wurtzite aluminum nitride (space group No. 186), Sc dopant on an Al site adjacent to an Y dopant on an Al site, charge -1, spin 1/2, about C1 symmetry, nucleus: Al with 4 N at 1.85 to 1.90 Å, 3.16 Å from the atom with the most spin
functional: r2SCAN on HSE06 geometries
remark: the isotropic part lacks core polarization
isotropic component of the aluminum-27 hyperfine interaction: 25.9 MHz
²⁷Al anisotropic hyperfine constant b (A∥ = a + 2b): 0.94 MHz